First-principles data

| crystal | symmetry | functional | volume [Å³/atom] |
|---|---|---|---|
| La8Ga7CrO24 | P-1 | HSE06 | 11.8 |
| Sc3RhO6 | R-3, #148 | r2SCAN | 11.6 |